DFT results

r2SCAN+U shifted to the HSE06 gap run on MnP₂O₇ [P2₁] finished: energy at which direct absorption first reaches 1 per micrometre = 3.33 eV, computed absorption onset energy minus bandgap = 0.07 eV, energy at which direct absorption first reaches 10 per micrometre = 3.52 eV, optical absorption coefficient for vertical transitions at a wavelength of 589 nm = 0.00 per μm, ideal solar cell efficiency η (thickness L = 0.5 μm, direct absorption) = 2.0 %
r2SCAN+rVV10 shifted to the HSE06 gap run on SbPO₂F₆ [P1̄] finished: energy at which direct absorption first reaches 1 per micrometre = 7.47 eV, computed absorption onset energy minus bandgap = 0.55 eV, energy at which direct absorption first reaches 10 per micrometre = 7.94 eV, optical absorption coefficient for vertical transitions at a wavelength of 589 nm = 0.00 per μm, ideal solar cell efficiency η (thickness L = 0.5 μm, direct absorption) = 0.0 %
r2SCAN+rVV10 shifted to the HSE06 gap run on Sr(H2SO4)(HSO4)2 [P-1] finished: energy at which direct absorption first reaches 1 per micrometre = 9.27 eV, computed absorption onset energy minus bandgap = 1.18 eV, energy at which direct absorption first reaches 10 per micrometre = 9.86 eV, optical absorption coefficient for vertical transitions at a wavelength of 589 nm = 0.00 per μm, ideal solar cell efficiency η (thickness L = 0.5 μm, direct absorption) = 0.0 %
r2SCAN+U shifted to the HSE06 gap run on NaCe(CO₃)₂ [Pmc2₁] finished: energy at which direct absorption first reaches 1 per micrometre = 4.76 eV, computed absorption onset energy minus bandgap = 0.08 eV, energy at which direct absorption first reaches 10 per micrometre = 7.67 eV, optical absorption coefficient for vertical transitions at a wavelength of 589 nm = 0.00 per μm, ideal solar cell efficiency η (thickness L = 0.5 μm, direct absorption) = 0.0 %
r2SCAN+rVV10 shifted to the HSE06 gap run on C₁₄H₁₀O₅ [C2/c] finished: energy at which direct absorption first reaches 1 per micrometre = 3.96 eV, computed absorption onset energy minus bandgap = 0.07 eV, energy at which direct absorption first reaches 10 per micrometre = 3.97 eV, optical absorption coefficient for vertical transitions at a wavelength of 589 nm = 0.00 per μm, ideal solar cell efficiency η (thickness L = 0.5 μm, direct absorption) = 0.0 %
r2SCAN+U shifted to the HSE06 gap run on SrCr3O(PO4)3 [P21/m] finished: energy at which direct absorption first reaches 1 per micrometre = 3.02 eV, computed absorption onset energy minus bandgap = 0.17 eV, energy at which direct absorption first reaches 10 per micrometre = 5.44 eV, optical absorption coefficient for vertical transitions at a wavelength of 589 nm = 0.00 per μm, ideal solar cell efficiency η (thickness L = 0.5 μm, direct absorption) = 3.1 %
r2SCAN shifted to the HSE06 gap run on calcium bismuth tantalate [C2/m] finished: energy at which direct absorption first reaches 1 per micrometre = 4.64 eV, computed absorption onset energy minus bandgap = 1.02 eV, energy at which direct absorption first reaches 10 per micrometre = 5.02 eV, optical absorption coefficient for vertical transitions at a wavelength of 589 nm = 0.00 per μm, ideal solar cell efficiency η (thickness L = 0.5 μm, direct absorption) = 0.0 %
r2SCAN shifted to the HSE06 gap run on SrPbHg₂F₈ [I4̄m2] finished: energy at which direct absorption first reaches 1 per micrometre = 4.41 eV, computed absorption onset energy minus bandgap = 0.69 eV, energy at which direct absorption first reaches 10 per micrometre = 4.41 eV, optical absorption coefficient for vertical transitions at a wavelength of 589 nm = 0.00 per μm, ideal solar cell efficiency η (thickness L = 0.5 μm, direct absorption) = 0.0 %
r2SCAN+U shifted to the HSE06 gap run on Na₃FeO₃ [Cc] finished: energy at which direct absorption first reaches 1 per micrometre = 3.89 eV, computed absorption onset energy minus bandgap = 0.21 eV, energy at which direct absorption first reaches 10 per micrometre = 4.51 eV, optical absorption coefficient for vertical transitions at a wavelength of 589 nm = 0.00 per μm, ideal solar cell efficiency η (thickness L = 0.5 μm, direct absorption) = 0.2 %
r2SCAN+rVV10 shifted to the HSE06 gap run on C10H15NO3 [P21] finished: energy at which direct absorption first reaches 1 per micrometre = 6.18 eV, computed absorption onset energy minus bandgap = 0.00 eV, energy at which direct absorption first reaches 10 per micrometre = 6.24 eV, optical absorption coefficient for vertical transitions at a wavelength of 589 nm = 0.00 per μm, ideal solar cell efficiency η (thickness L = 0.5 μm, direct absorption) = 0.0 %
r2SCAN+rVV10 shifted to the HSE06 gap run on CsPrS₂ [R3̄m] (remark: 4f levels left out) finished: energy at which direct absorption first reaches 1 per micrometre = 3.40 eV, computed absorption onset energy minus bandgap = 0.39 eV, energy at which direct absorption first reaches 10 per micrometre = 3.56 eV, optical absorption coefficient for vertical transitions at a wavelength of 589 nm = 0.00 per μm, ideal solar cell efficiency η (thickness L = 0.5 μm, direct absorption) = 1.5 %
r2SCAN shifted to the HSE06 gap run on Rb3Ac(AsO4)2 [P-3m1] finished: energy at which direct absorption first reaches 1 per micrometre = 6.24 eV, computed absorption onset energy minus bandgap = 0.76 eV, energy at which direct absorption first reaches 10 per micrometre = 6.93 eV, optical absorption coefficient for vertical transitions at a wavelength of 589 nm = 0.00 per μm, ideal solar cell efficiency η (thickness L = 0.5 μm, direct absorption) = 0.0 %